Q: What does r²SCAN give for Y2Ti2O5S2 in I4/mmm?
A: The theoretical density is 4.25 g/cm³, the energy relative to competing phases is -35 meV atom⁻¹ and the cohesive energy of the solid is 6.62 eV/atom.

Task: estimate the PBE result for the neptunium manganese germanide NpMn2Ge2 in I4/mmm.
Answer: theoretical density 9.73 g/cm³, energy relative to competing phases -6 meV atom⁻¹, cohesive energy of the solid 4.28 eV/atom and DOS at E_F 1.26 per eV per atom

Q: What does r2SCAN+rVV10 give for the nickel platinum telluride NiPtTe3 in R-3m?
A: The theoretical density is 9.21 g/cm³, the energy relative to competing phases is 37 meV atom⁻¹, the cohesive energy of the solid is 4.01 eV/atom and the DOS at E_F is 0.369 per eV per atom.

Task: estimate the PBE result for the scandium manganese gallium germanide ScMn6Ga2Ge4 in P6/mmm.
Answer: theoretical density 7.24 g/cm³, energy relative to competing phases 20 meV atom⁻¹, cohesive energy of the solid 3.93 eV/atom and DOS at E_F 0.71 per eV per atom

Task: estimate the PBE result for the manganese indium oxide MnInO3 in Pnma.
Answer: theoretical density 6.52 g/cm³, energy relative to competing phases 75 meV atom⁻¹, cohesive energy of the solid 4.65 eV/atom and DOS at E_F 0.15 per eV per atom

Q: What does r²SCAN give for Fe2SiP in Pmn21?
A: The theoretical density is 6.13 g/cm³, the energy relative to competing phases is 50 meV atom⁻¹, the cohesive energy of the solid is 4.66 eV/atom and the DOS at E_F is 0.39 per eV per atom.

Task: estimate the r²SCAN result for the potassium rhodium oxide K9Rh2O9 in C2/m.
Answer: theoretical density 3.18 g/cm³, energy relative to competing phases 47 meV atom⁻¹ and cohesive energy of the solid 3.47 eV/atom

Task: estimate the r2SCAN+U result for Ni3MoO4(TeO3)2 in P212121.
Answer: theoretical density 5.11 g/cm³ and energy relative to competing phases -2 meV atom⁻¹